r2SCAN with HSE06 band edges run on zinc-blende AlP [F-43m], tin substitutional on phosphorus (remark: this method missed its lab check) finished: ε(0/+1) − Ev = 0.77 eV, Ec − ε(0/+1) = 1.51 eV, ε(-1/0) − Ev = 1.33 eV, Ec − ε(-1/0) = 0.95 eV
GGA-PBEsol run on vacancy-compensated Al-doped Pca2₁ HfO2 (Al on 12.5% of cation sites, vacancies on 3.12% of O sites) with the dopants filling adjacent cation planes normal to b in turn, Hf28Al4O62 supercell, zero stress (remark: not checked against measurements) finished: lattice parameter a = 5.210 Å, lattice parameter b = 4.962 Å, lattice constant c = 5.035 Å
HSE06-D3(BJ)//r2SCAN+rVV10 run on ZrO2(-111) in the monoclinic phase, hydroxylated with 4.5 bridge-site OH per nm², etch step *Zr + *OH + HF(g) + NH3(g) → *Zr-F + H2O(g) + NH3(g) (HF turning OH into H2O, with NH3 as the proton's relay), 1.33 nm^2 surface supercell (remark: not checked against measurements) finished: E_coads of both molecules before reaction (negative if bound) = -1.98 eV, energy of reaction between the separated reactants and the separated products = -0.53 eV, reaction energy from the separated reactants to the adsorbed products, before desorption = -2.33 eV, energy required to desorb both product molecules into the gas phase = 1.80 eV
B2GP-PLYP-D3(BJ)//ωB97X-D3(BJ) run on the gas-phase dissociative ionization e⁻ + GeEt3 → GeEt2 + C2H5⁺ + 2 e⁻ (remark: not checked against measurements) finished: thermodynamic threshold (T = 0 K) = 10.03 eV
HSE06 on r2SCAN+rVV10 geometries run on polar orthorhombic (Pca21) HfO2 with Sr on 3.12% of the cation sites and compensating vacancies on 1.56% of the O sites, (111) film, -1% biaxial strain, Hf31SrO63 SQS cell, homogeneous polarization switching with polar and spacer layers interchanged finished: computed electronic band gap (at the transition state) = 5.57 eV
HSE06 on r2SCAN geometries run on amorphous In-Ga-Zn oxide (In:Ga:Zn = 2:1:1), O atom (bonded to 4 In; 2.78 Å from the defect) at interstitial H (charge +1; as a hydroxyl; nearest metals Zn at 2.5 Å, In at 2.7 Å, In at 2.8 Å, In at 3.2 Å and In at 3.2 Å) (remark: such values missed their lab check; a learned potential made the glass) finished: ¹⁷O quadrupole coupling C_Q (eQV_zz/h) = -2.22 MHz
HSE run on beta-Si3N4 [P63/m], yttrium substitutional on silicon, charge 0, spin 1/2, about Cs symmetry, nucleus: Y with 5 N at 2.08 to 2.84 Å, part of the defect, 2.17 Å from the atom with the most spin (remark: the isotropic part lacks core polarization) finished: smallest-magnitude principal component of A(⁸⁹Y) = 3.66 MHz, intermediate-magnitude principal value of the ⁸⁹Y hyperfine tensor = 9.53 MHz, largest-magnitude principal value of the ⁸⁹Y hyperfine tensor = 9.66 MHz
CCSD(T)//ωB97X-D3(BJ) run on GaBr2⁺ formation from gas-phase GaBr2I (e⁻ + GaBr2I → GaBr2⁺ + I + 2e⁻) (remark: not checked against measurements) finished: thermodynamic threshold (T = 0 K) = 10.64 eV
optB88-vdW//r2SCAN+rVV10 run on bare Cu(111), reaction Ru(EtCp)2 → C14H17Ru* + H* (by C-H scission; Ru(EtCp)2 = bis(ethylcyclopentadienyl)ruthenium) at a full inhibitor layer of butylphosphonic acid (bound by BuPO3H2 → PC4H10O3* + ½ H2; 5.4 per nm²), less one molecule per cell,, 1.48 nm² cell (remark: not checked against measurements; an unconfirmed saddle; the inhibitors move aside, over an unknown barrier; the reference layer relaxed to a lower form) finished: transition-state energy relative to the separated reactants = 2.17 eV, ΔE‡ (from the adsorbed state) = 2.87 eV, inhibitor-induced shift in transition-state energy (inhibited minus uninhibited surface, each at its best site) = 2.00 eV
r2SCAN ΔSCF run on low-density non-crystalline InGaZnO4 (mass density 4.75 g/cm³), O atom (neighbours Zn at 1.98 Å (which has 4 O), In at 2.10 Å (4 O), Zn at 2.11 Å (4 O), In at 2.17 Å (5 O); 2.49 Å from the defect) at an O vacancy (charge +2; the missing O was bonded to 1 In, 1 Ga and 1 Zn; nearest metals Ga at 2.1 Å, In at 2.5 Å, Zn at 2.5 Å, In at 3.3 Å and Ga at 3.4 Å) (remark: not checked against measurements; a learned potential made the glass; without the cell's charged background, about 0.2 eV higher per unit of positive charge) finished: O 1s core-level shift (CLS) from the mean O binding energy in the pristine film = 0.52 eV
GGA-PBEsol run on otherwise hydrogen-saturated 2×1 silicon (001) surface, band of the O-H stretch of OH bonded to Ge (one mode per cell) at the reacting site after the step H2O(g) → OH* + H* (at the two atoms of one dimer (bare Ge and bare Ge)), supercell cross-section 2.4 nm² (remark: not checked against measurements; the product may have lower forms; rough, from few k-points) finished: in-plane IR intensity per cell (x + y) = 27 km/mol
optB88-vdW//rev-vdW-DF2 run on splitting of chemisorbed Al(CH3)2ClF into adsorbed Al(CH3)2F and a chlorine adatom on Al-terminated Al3Ta(110) (remark: the same calculation in rev-vdW-DF2 missed its lab check) finished: activation barrier relative to the adsorbed reactant = 0.67 eV
HSE run on nitrogen vacancy near the interface of silicon (111) with Si3N4, 4.2 Å into the amorphous Si3N4 from interface 2, site bonded to 3 Si, EF at the VBM of Si, vs. N2 molecules (remark: one site in one model; includes a wider rearrangement of the stack; not checked against measurements) finished: formation energy (q = +1) = 1.78 eV
r2SCAN+rVV10 run on bare cobalt(0001), MoO2Cl2 adsorbed, simulation cell cross-section 0.84 nm² finished: adsorption energy for molecular (undissociated) adsorption, negative if favorable = -2.76 eV
transition-state theory on r2SCAN-D4//PBE0-D3(BJ) run on the gas-phase reaction Si(NMe2)(OMe)3 → SiH(OMe)3 + MeN=CH2 (remark: not checked against measurements; a structure keeps a stray imaginary mode) finished: log10 of the HPL rate constant k∞ in s⁻¹ at 200 °C = -22.0, log10 of the HPL rate constant k∞ in s⁻¹ at 300 °C = -15.9, log10 of the HPL rate constant k∞ in s⁻¹ at 400 °C = -11.6
scalar-relativistic r2SCAN run on an isolated pair of neutral Ne and Ca atoms, lowest electronic state found, classical scattering by the repulsive part of the potential, by centre-of-mass energy (remark: not checked against measurements) finished: momentum-transfer cross section at 100 eV = 2.62 Å², momentum-transfer cross section at 300 eV = 1.38 Å², momentum-transfer cross section at 1000 eV = 0.651 Å², momentum-transfer cross section at 3000 eV = 0.265 Å²
ωB97M-V//r2SCAN+rVV10 run on hydroxylated α-cristobalite SiO2(101) (4.9 single silanols/nm²), aniline adsorbed, simulation cell cross-section 1.63 nm² (remark: not checked against measurements) finished: adsorption energy for molecular (undissociated) adsorption, negative if favorable = -0.86 eV
ωB97M-V//ωB97X-D3(BJ) run on NBr⁺ formation from gas-phase BrNO (e⁻ + BrNO → NBr⁺ + O + 2e⁻) (remark: not checked against measurements) finished: thermodynamic threshold (T = 0 K) = 15.91 eV
r2SCAN on HSE06 geometries run on wurtzite ZnO [P63mc], Au on Zn's site, charge +2, spin 1/2, about Cs symmetry, nucleus: Zn with 4 O at 1.94 to 2.01 Å, 2.01 Å from the atom with the most spin, mean of 2 alike finished: quadrupole coupling constant of ⁶⁷Zn = 13.1 MHz, net spin within the atom's Voronoi cell = 0.014 electrons
HSE run on substitutional B on the S site in freestanding 2H-MoS2 monolayer (remark: such sites, shapes and spins missed their lab check) finished: spin magnetic moment per supercell, charge state +1 = 0.0 μ_B, nearest-neighbour B–Mo distance in charge state +1 = 2.04 Å, net Bader charge of B in the +1 charge state = -0.26 e, spin magnetic moment per supercell, charge state 0 = 1 μ_B, nearest-neighbour B–Mo distance in charge state 0 = 2.06 Å, net Bader charge of B in the 0 charge state = -0.27 e
r²SCAN run on C replacing Si at the (111) twin boundary in NiSi with the MnP structure, one solute per 1.14 nm² of GB, occupying the most loosely packed Si site (remark: not checked against measurements; the solute relaxes over 1 Å off that site) finished: segregation energy relative to a substitutional site in bulk NiSi (negative = favorable segregation) = -0.43 eV
r2SCAN ΔSCF on r2SCAN+rVV10 geometries run on Ir(111), with a quarter layer of O in fcc hollows (2×2), C atom (in C4H12NSi; bonded to 3 H and N; one of 2 alike) of reacted SiMe3(NMe2) (split into C4H12NSi (on Ir and O) and CH3 (on O)), coverage 0.98 per nm² (remark: its lab check passed, but had no case like this; other products may be lower) finished: EB(C 1s) (EF = 0, calibrated to one experimental line) = 285.21 eV
B2GP-PLYP-D3(BJ)//ωB97X-D3(BJ) run on gas-phase DEA reaction SnHI2 + e⁻ → SnI2⁻ + H (remark: not checked against measurements) finished: thermodynamic threshold (T = 0 K) = -0.78 eV
LC-ωPBE-D3(BJ)/SMD//B3LYP-D4 run on Mo-O bond breaking by H2O2(aq), without O-O scission, in MoO3 modeled as a MoO2(OH)-OMoO2OH cluster, extra explicit waters: 3, etchant: 1 M, path: new group binds to the metal first (remark: this method missed its lab check; in ωB97M-V/SMD it lies below a neighboring minimum, so is no barrier from that side; includes the metal's uptake of water; the metal may hold too few waters; forms with a further bridge, which can be much lower, were left out) finished: free energy of the hydrogen-transfer transition state TS2 with respect to the isolated reactants at 25 °C = 28.0 kJ/mol
LAK on r2SCAN geometries run on GaAs (F-43m) with Mg on 6.25% of the Ga sites (1.4×10²¹ cm⁻³), periodic array of neutral dopants, at the undoped r2SCAN lattice, no spin-orbit coupling (remark: the same calculation in HSE06 missed its lab check) finished: upward shift of the absorption onset energy = 0.662 eV, hole effective mass from the plasma frequency = 0.491 m₀, bare plasma frequency ωp = 1.96 eV
rev-vdW-DF2 run on single Ne atom interacting with a perfect free-standing monolayer of 1H-TaS2 (remark: r2SCAN+rVV10 missed its lab check on the few such cases measured) finished: energy at the translocation transition state relative to the isolated gas species and membrane = 5.44 eV, physisorption binding energy Eb (negative for a bound state) = -0.041 eV, intrapore well energy relative to the isolated guest = 5.37 eV, energy difference between the permeation transition state and the physisorbed state = 5.48 eV, ΔE‡ (in-pore well → highest point of the path through) = 0.063 eV
r2SCAN+rVV10 run on clean (111) surface of aluminum, C atom (in C8H10O2Ru; bonded to 3 H and C; one of 2 alike) of the adsorbed product of the step Ru(dmbd)(CO)3 → Ru(dmbd)(CO)2* + CO* (dmbd = 2,3-dimethylbutadiene), areal coverage of 0.91 per square nanometer (remark: the product may have lower forms) finished: shortest C–H bond = 1.09 Å, length of the longest carbon–hydrogen bond = 1.10 Å, carbon–carbon bond length = 1.49 Å, height relative to the topmost heavy atom of the surface before adsorption = 3.2 Å
rev-vdW-DF2 run on Mo(321) with adsorbed SiH2Cl2 (remark: this method missed its lab check; some starts fell apart, so it may be short-lived) finished: binding energy to the surface (negative if bound) = -0.83 eV, formation energy referenced to gas-phase HCl, SiH4 and H2 = -2.42 eV
r2SCAN-D4/SMD//B3LYP-D4 run on cleavage of the In–N bond by H3PO4 in water for the In(OH)2(H2O)-NHIn(OH)2(H2O) cluster model of InN, extra explicit waters: 3, etchant: 1 M, path: new group binds to the metal first (remark: this method missed its lab check; includes the metal's uptake of water; the metal may hold too few waters; forms with a further bridge, which can be much lower, were left out) finished: product-complex free energy at 25 °C, referenced to the free reactants = -87.4 kJ/mol
ωB97M-V/SMD//B3LYP-D4 with no outer waters run on [Si(C6H4NO2)(OH)3] (solvent: water), trigonal bipyramidal, singlet, ligand bound by 1 carboxyl O and 1 ring N; ligand, in any protonation state: picolinate finished: Wiberg bond order of the Si–O(carboxyl) bond = 0.55, Wiberg bond order of the Si–N(ring) bond = 0.37, lowest Si–hydroxide bond order (Wiberg) = 0.66, WBI_max(Si–OH) = 0.72
PBE0-D3(BJ) run on gaseous [BCl2(NMe2)]2 finished: B-L bond length (L bound through Cl) = 1.819 Å, B-L bond length (L bound through N) = 1.610 Å, partial charge on the central B from IAO population analysis = 0.21 e, Bader partial charge on the B centre = 2.09 e, distance between the two central atoms = 2.210 Å
r2SCAN+rVV10 run on unsupported (110) nanosheet comprising 6 cationic layers of t-Hf0.5Zr0.5O2 (P42/nmc), indexed on a 3.6 × 3.6 × 5.2 Å cell, Hf and Zr in alternate planes, 1×2 cell, bare, held to its symmetry (remark: the same calculation in HSE06 missed its lab check; keeps its phase only while its symmetry is held; the k-mesh can miss a band edge) finished: mean bulk-based ionization potential (IP) of the top and bottom surfaces = 8.50 eV